r2SCAN predicts that ZrCoAs (space group F-43m) (temperature: 300) has a largest principal value of the r2SCAN BTE lattice thermal conductivity tensor at 300 K of 23.38 W m⁻¹ K⁻¹, a worst-direction phonon thermal conductivity kph at 300 K (Boltzmann transport, r2SCAN) of 23.38 W m⁻¹ K⁻¹, an anisotropy factor κ_lat(max)/κ_lat(min) at T = 300 K from the BTE with the r2SCAN meta-GGA of 1.00, a Tr(κL)/3 of the isotopically pure material at 300 K (BTE, r2SCAN functional) of 24.33 W m⁻¹ K⁻¹, a mean phonon Γ/ω at 300 K (r2SCAN BTE) of 0.4 % and a coherence fraction κC/(κP + κC) at 300 K from r2SCAN BTE calculations of 0.0 %.
r2SCAN predicts that tetragonal barium trisulfide (space group #113) (temperature: 300) has a largest principal value of the r2SCAN BTE lattice thermal conductivity tensor at 300 K of 1.84 W m⁻¹ K⁻¹, a Tr(κL)/3 of the isotopically pure material at 300 K (BTE, r2SCAN functional) of 1.79 W m⁻¹ K⁻¹, a relative weight of four-phonon processes in the scattering of heat-conducting phonons at 300 K (r2SCAN Boltzmann transport) of 8 % and a Λ50 at 300 K (phonon BTE, r2SCAN) of 31.0 nm.
r2SCAN predicts that cubic Ag3TaTe4 (space group #215) (temperature: 300) has a largest principal value of the r2SCAN BTE lattice thermal conductivity tensor at 300 K of 2.43 W m⁻¹ K⁻¹, a Tr(κL)/3 of the isotopically pure material at 300 K (BTE, r2SCAN functional) of 2.44 W m⁻¹ K⁻¹, a relative weight of four-phonon processes in the scattering of heat-conducting phonons at 300 K (r2SCAN Boltzmann transport) of 28 % and a Λ50 at 300 K (phonon BTE, r2SCAN) of 102.6 nm.
r2SCAN predicts that delafossite CuAlO2 (space group R-3m) (temperature: 300) has a largest principal value of the r2SCAN BTE lattice thermal conductivity tensor at 300 K of 72.85 W m⁻¹ K⁻¹, a Tr(κL)/3 of the isotopically pure material at 300 K (BTE, r2SCAN functional) of 62.40 W m⁻¹ K⁻¹, a mean phonon Γ/ω at 300 K (r2SCAN BTE) of 1.8 %, a coherence fraction κC/(κP + κC) at 300 K from r2SCAN BTE calculations of 0.0 %, a relative weight of four-phonon processes in the scattering of heat-conducting phonons at 300 K (r2SCAN Boltzmann transport) of 10 % and a Λ50 at 300 K (phonon BTE, r2SCAN) of 81.2 nm.
r2SCAN predicts that orthorhombic Mg2PtO4 (space group #74) (temperature: 300) has a largest principal value of the r2SCAN BTE lattice thermal conductivity tensor at 300 K of 68.04 W m⁻¹ K⁻¹, a lattice thermal conductivity along the least conductive direction at 300 K (r2SCAN) of 30.87 W m⁻¹ K⁻¹, a κL,max/κL,min (r2SCAN, 300 K) of 2.2, a Tr(κL)/3 of the isotopically pure material at 300 K (BTE, r2SCAN functional) of 44.25 W m⁻¹ K⁻¹, a r2SCAN average phonon linewidth-to-frequency ratio at 300 K of 0.6 % and a coherence fraction κC/(κP + κC) at 300 K from r2SCAN BTE calculations of 1 %.
r2SCAN predicts that OsS2 (space group Pnnm) (temperature: 300, grain: 50) has a largest principal value of the r2SCAN BTE lattice thermal conductivity tensor at 300 K of 52.37 W m⁻¹ K⁻¹, a worst-direction phonon thermal conductivity kph at 300 K (Boltzmann transport, r2SCAN) of 29.15 W m⁻¹ K⁻¹, an anisotropy factor κ_lat(max)/κ_lat(min) at T = 300 K from the BTE with the r2SCAN meta-GGA of 1.80, a Tr(κL)/3 of the isotopically pure material at 300 K (BTE, r2SCAN functional) of 40.31 W m⁻¹ K⁻¹, a mean phonon Γ/ω at 300 K (r2SCAN BTE) of 0.4 % and a coherence fraction κC/(κP + κC) at 300 K from r2SCAN BTE calculations of 0.0 %.
r2SCAN+rVV10 gives rhombohedral ZnGaSbTe (space group #160) (temperature: 300, grain: 50) a largest principal value of the r2SCAN BTE lattice thermal conductivity tensor at 300 K of 17.04 W m⁻¹ K⁻¹, a worst-direction phonon thermal conductivity kph at 300 K (Boltzmann transport, r2SCAN) of 15.78 W m⁻¹ K⁻¹, an anisotropy factor κ_lat(max)/κ_lat(min) at T = 300 K from the BTE with the r2SCAN meta-GGA of 1.08, a Tr(κL)/3 of the isotopically pure material at 300 K (BTE, r2SCAN functional) of 17.20 W m⁻¹ K⁻¹, a mean phonon Γ/ω at 300 K (r2SCAN BTE) of 0.7 % and a Λ50 at 300 K (phonon BTE, r2SCAN) of 113.1 nm.
r2SCAN gives tetragonal thorium nitride chloride (space group #129) (temperature: 300) a largest principal value of the r2SCAN BTE lattice thermal conductivity tensor at 300 K of 11.06 W m⁻¹ K⁻¹, a lattice thermal conductivity along the least conductive direction at 300 K (r2SCAN) of 1.82 W m⁻¹ K⁻¹, a κL,max/κL,min (r2SCAN, 300 K) of 6.1, a Tr(κL)/3 of the isotopically pure material at 300 K (BTE, r2SCAN functional) of 8.05 W m⁻¹ K⁻¹, a r2SCAN average phonon linewidth-to-frequency ratio at 300 K of 1.7 % and a coherence fraction κC/(κP + κC) at 300 K from r2SCAN BTE calculations of 2 %.
r2SCAN gives monoclinic GaRhO3 (space group #12) (temperature: 300) a largest principal value of the r2SCAN BTE lattice thermal conductivity tensor at 300 K of 72.16 W m⁻¹ K⁻¹, a Tr(κL)/3 of the isotopically pure material at 300 K (BTE, r2SCAN functional) of 44.47 W m⁻¹ K⁻¹, a relative weight of four-phonon processes in the scattering of heat-conducting phonons at 300 K (r2SCAN Boltzmann transport) of 5 % and a Λ50 at 300 K (phonon BTE, r2SCAN) of 122.9 nm.
r2SCAN predicts that hexagonal dilithium peroxide (space group #189) (temperature: 300) has a largest principal value of the r2SCAN BTE lattice thermal conductivity tensor at 300 K of 10.36 W m⁻¹ K⁻¹, a Tr(κL)/3 of the isotopically pure material at 300 K (BTE, r2SCAN functional) of 7.99 W m⁻¹ K⁻¹, a relative weight of four-phonon processes in the scattering of heat-conducting phonons at 300 K (r2SCAN Boltzmann transport) of 12 % and a Λ50 at 300 K (phonon BTE, r2SCAN) of 7.7 nm.
r2SCAN gives rhombohedral Tm6UO12 (space group #148) a largest principal value of the r2SCAN BTE lattice thermal conductivity tensor at 300 K of 6.24 W m⁻¹ K⁻¹, a Λ50 at 300 K (phonon BTE, r2SCAN) of 69.9 nm, a Tr(κL)/3 of the isotopically pure material at 300 K (BTE, r2SCAN functional) of 5.16 W m⁻¹ K⁻¹ and a relative weight of four-phonon processes in the scattering of heat-conducting phonons at 300 K (r2SCAN Boltzmann transport) of 14 %.
r2SCAN gives tetragonal LiVN2 (space group #122) (temperature: 300, grain: 20) a largest principal value of the r2SCAN BTE lattice thermal conductivity tensor at 300 K of 26.74 W m⁻¹ K⁻¹, a Tr(κL)/3 of the isotopically pure material at 300 K (BTE, r2SCAN functional) of 22.00 W m⁻¹ K⁻¹, a relative weight of four-phonon processes in the scattering of heat-conducting phonons at 300 K (r2SCAN Boltzmann transport) of 5 % and a Λ50 at 300 K (phonon BTE, r2SCAN) of 44.2 nm.
r2SCAN predicts that dolomite-type barium titanium borate (temperature: 300) has a largest principal value of the r2SCAN BTE lattice thermal conductivity tensor at 300 K of 3.45 W m⁻¹ K⁻¹, a worst-direction phonon thermal conductivity kph at 300 K (Boltzmann transport, r2SCAN) of 0.86 W m⁻¹ K⁻¹, an anisotropy factor κ_lat(max)/κ_lat(min) at T = 300 K from the BTE with the r2SCAN meta-GGA of 4.02, a Tr(κL)/3 of the isotopically pure material at 300 K (BTE, r2SCAN functional) of 2.62 W m⁻¹ K⁻¹, a r2SCAN average phonon linewidth-to-frequency ratio at 300 K of 5.2 % and a Λ50 at 300 K (phonon BTE, r2SCAN) of 2.1 nm.
r2SCAN gives monoclinic lithium monouranate (space group #12) (temperature: 300) a largest principal value of the r2SCAN BTE lattice thermal conductivity tensor at 300 K of 19.27 W m⁻¹ K⁻¹, a lattice thermal conductivity along the least conductive direction at 300 K (r2SCAN) of 3.72 W m⁻¹ K⁻¹, a κL,max/κL,min (r2SCAN, 300 K) of 5.2, a Tr(κL)/3 of the isotopically pure material at 300 K (BTE, r2SCAN functional) of 9.72 W m⁻¹ K⁻¹, a r2SCAN average phonon linewidth-to-frequency ratio at 300 K of 2.0 % and a relative weight of four-phonon processes in the scattering of heat-conducting phonons at 300 K (r2SCAN Boltzmann transport) of 5 %.
r2SCAN+rVV10 predicts that Mg2PN3 (space group Cmc21) (temperature: 300) has a largest principal value of the r2SCAN BTE lattice thermal conductivity tensor at 300 K of 30.61 W m⁻¹ K⁻¹, a Tr(κL)/3 of the isotopically pure material at 300 K (BTE, r2SCAN functional) of 27.77 W m⁻¹ K⁻¹, a relative weight of four-phonon processes in the scattering of heat-conducting phonons at 300 K (r2SCAN Boltzmann transport) of 7 % and a Λ50 at 300 K (phonon BTE, r2SCAN) of 92.3 nm.
r2SCAN predicts that chalcopyrite BeSiAs2 (temperature: 300) has a largest principal value of the r2SCAN BTE lattice thermal conductivity tensor at 300 K of 125.09 W m⁻¹ K⁻¹, a Tr(κL)/3 of the isotopically pure material at 300 K (BTE, r2SCAN functional) of 125.24 W m⁻¹ K⁻¹, a relative weight of four-phonon processes in the scattering of heat-conducting phonons at 300 K (r2SCAN Boltzmann transport) of 14 %, a Λ50 at 300 K (phonon BTE, r2SCAN) of 379.5 nm, an a-axis lattice thermal conductivity at 300 K (r2SCAN, phonon BTE) of 123.52 W m⁻¹ K⁻¹ and a κph(300 K) parallel to b from the Peierls–Boltzmann equation at the r²SCAN level of 123.52 W m⁻¹ K⁻¹.